Simulation summary

Task: estimate the r2SCAN+rVV10 result for a (101) slab of C2H3KS3 (space group P21/c, No. 14) (top layer H, then H (out of CH), CH (out of KCHS), S, S, KS (out of KCHS), C (out of CH) and H, from the bulk band edges).
Answer: ionisation energy 5.2 eV